Simulation summary

Compound; Space group; System; Functional; Remark; Result
Rb2Hg3S4; Ibam; sulfur-on-mercury antisite defect, site 8g at 0 0.34 0.25, in the growth that favours it most; r2SCAN+rVV10 with HSE06 band edges; "further charges may be stable; From another starting structure this defect rearranged the whole cell, so a lower form exists, its energies are upper limits, and its levels may be wrong"; defect formation enthalpy with the Fermi energy at midgap 0.89 eV
MgO; Fm-3m; N on O's site next to Sc on Mg's site; DFT (r2SCAN); -; "pairing energy (positive means attraction) for N_O• + Sc_Mg• ⇌ (N_O-Sc_Mg)•• -0.54 eV; pairing energy (positive means attraction) for N_O× + Sc_Mg• ⇌ (N_O-Sc_Mg)• 0.09 eV; pairing energy (positive means attraction) for N_O′ + Sc_Mg• ⇌ (N_O-Sc_Mg)× 1.05 eV"
NbO(AsO4); P4/n; niobium-site nickel; r2SCAN with HSE06 band edges; further charges may be stable; PL band width W(300 K) for hole capture by the -3 state 0.54 eV
CaMnF5; C2/c; (11-2) surface plane, F-terminated, with F and F beneath; r2SCAN+U; -; out-of-plane displacement of outer fluorine atoms (positive away from the slab centre) -0.04 Å
K2Cu3(SeO3)4; P-1; (001) surface plane, Se-terminated, with 2 O beneath; DFT (r2SCAN); -; atom-projected moment m of the Cu atoms closest to the surface 0.64 μ_B
Bi(TeO3)I; P21/c; (210) surface plane, Bi-terminated, with BiTeO2 beneath; r2SCAN+rVV10; -; "surface LUMO depth below the bulk conduction band minimum 0.14 eV; direction-averaged surface stress (tensile positive) 0.1 N/m"
tetragonal SrZrO3; I4/mcm; Li on Sr's site, in the growth that favours it most; r2SCAN with HSE06 band edges; "further charges may be stable; The perfect crystal gains by a distortion that a defect or a carrier set off in another calculation, so it is probably unstable at 0 K, and these numbers are for the undistorted form"; defect formation enthalpy with the Fermi energy at midgap 0.45 eV
In3GaO6; R-3; Ga vacancy, site 3a at 0 0 0, in the growth that favours it most; r2SCAN with HSE06 band edges; further charges may be stable; defect formation enthalpy with the Fermi energy at midgap 6.35 eV
alpha-ruthenium tetraphosphide; -; (111) surface plane, P-terminated, with 2 P, P and 2 Ru beneath; DFT (r2SCAN); -; "filled surface-state position with respect to the VB maximum 0.10 eV; surface LUMO depth below the bulk conduction band minimum 0.72 eV; direction-averaged surface stress (tensile positive) 0.4 N/m"
TiPd6In; P4/mmm; (101) surface plane, terminated by half a layer of PdIn, with 2 Pd beneath; DFT (r2SCAN); -; "out-of-plane displacement of outer palladium atoms (positive away from the slab centre) -0.17 Å; out-of-plane displacement of outer indium atoms (positive away from the slab centre) -0.13 Å"
GaVO4; Cmcm; V vacancy; r2SCAN with HSE06 band edges; further charges may be stable; PL band width W(300 K) for hole capture by the -1 state 0.69 eV
Ba2YHO3; P4/nmm; H vacancy; DD-RSH-CAM; -; "transition level ε(+/0) measured from the VBM 3.91 eV; transition level ε(+/0) measured down from the CBM 1.90 eV; transition level ε(0/−) measured from the VBM 4.66 eV; transition level ε(0/−) measured down from the CBM 1.15 eV"